First-principles data

formula  symmetry  system  functional  remark  result
Al4NiPtRu2  R-3m  (11-20) slab, 10.5 Å thick film  r²SCAN+rVV10  doubtful  DOS near E_F (about ±0.2 eV) 0.352 states/eV per atom
Sn2Ag4Ba3  C2/m  (010) slab, 4.8 Å thick film  HSE06  -  DOS near E_F (about ±0.2 eV) 0.507 states/eV per atom
NbW2S5Te  Cm  sheet, 2 layers  rVV10  -  DOS near E_F (about ±0.2 eV) 0.398 states/eV per atom
1T-TaTe2  P-3m1  -  r²SCAN+D3(BJ)  -  DOS near E_F (about ±0.2 eV) 0.577 states/eV per atom; avg. Fermi velocity v_F 5.175 10⁵ m/s
AlNb4B  P4/mcc  (101) slab, 7.7 Å thick film  vdW-DF2  -  DOS near E_F (about ±0.2 eV) 0.833 states/eV per atom
BaIrGa2  R-3m  (11-20) surface, 8.6 Å film  HSE12  -  DOS near E_F (about ±0.2 eV) 0.484 states/eV per atom
Ti3NbFe2  P4/mmm  (110) surface, 4.1 Å film  MGGAC  -  DOS near E_F (about ±0.2 eV) 0.936 states/eV per atom
Ba2SrPd  Immm  (010) surface, 6.1 Å film  SG4  -  DOS near E_F (about ±0.2 eV) 0.998 states/eV per atom
AgPt2  P-3m1  -  optB86b-vdW  -  DOS near E_F (about ±0.2 eV) 1.039 states/eV per atom; avg. Fermi velocity v_F 4.415 10⁵ m/s
ScHfN  P3m1  -  r²SCAN+SOC  -  DOS near E_F (about ±0.2 eV) 0.676 states/eV per atom; avg. Fermi velocity v_F 2.899 10⁵ m/s
MoVPtSe6  Cm  two-dimensional (2D) nanosheet, 2-layer  r²SCAN+rVV10  -  DOS near E_F (about ±0.2 eV) 0.407 states/eV per atom
OsOF3  Cmcm  two-dimensional (2D) nanosheet, number of layers: 1  rev-vdW-DF2  doubtful: the average over energy may be far from the value at the Fermi level itself, and can even change the other way  DOS near E_F (about ±0.2 eV) 0.229 states/eV per atom
ZrHf3N3  R3m  (11-20) slab, 4.8 Å thick film  PBEsol  doubtful: the average over energy may be far from the value at the Fermi level itself, and can even change the other way  DOS near E_F (about ±0.2 eV) 0.672 states/eV per atom
MnFeAl2  I-4m2  (100) surface, 5.4 Å film  r2SCAN  -  DOS near E_F (about ±0.2 eV) 0.478 states/eV per atom; spin polarisation of the electronic states near the Fermi level -7.50 %; highest spin magnetic moment among all atomic sites 3.716 μ_B
GaLa3O  C2/m  (010) slab, 8.7 Å thick film  HISS  -  DOS near E_F (about ±0.2 eV) 0.629 states/eV per atom
NbTaTi3  -  film with its surfaces parallel to the (110) planes, thickness t ≈ 10 Å (ordered-cell indices), Hf substitution at the outermost Nb sites  PBEsol  -  DOS near E_F (about ±0.2 eV) 1.602 states/eV per atom
NbPd  P4/mmm  (110) surface, 7.9 Å film  TASK  -  DOS near E_F (about ±0.2 eV) 0.957 states/eV per atom
Ni4CoFe5  P4/m  (110) slab, 7.9 Å thick film  r2SCAN  -  DOS near E_F (about ±0.2 eV) 0.780 states/eV per atom; spin polarisation of the electronic states near the Fermi level -57.98 %; highest spin magnetic moment among all atomic sites 3.247 μ_B
Ir3MoTi4  I4/mmm  (100) slab, 10.9 Å thick film  MGGAC  -  DOS near E_F (about ±0.2 eV) 0.531 states/eV per atom
Sn4AuNi2  R-3m  (11-20) slab, 6.3 Å thick film  BEEF-vdW  -  DOS near E_F (about ±0.2 eV) 0.613 states/eV per atom
Sn2Pt  P21/c  (010) slab, 13.1 Å thick film  r2SCAN  -  DOS near E_F (about ±0.2 eV) 0.391 states/eV per atom
AgBaSi  P63/mmc  (11-20) slab, 8.7 Å thick film  r²SCAN+SOC  -  DOS near E_F (about ±0.2 eV) 0.904 states/eV per atom
ZrPdAs2  P4/nmm  (100) slab, 9.7 Å thick film  HSE06  -  DOS near E_F (about ±0.2 eV) 0.364 states/eV per atom
PdSc3Ge3  C2/m  (001) slab, 12.3 Å thick film  HSE06  -  DOS near E_F (about ±0.2 eV) 0.402 states/eV per atom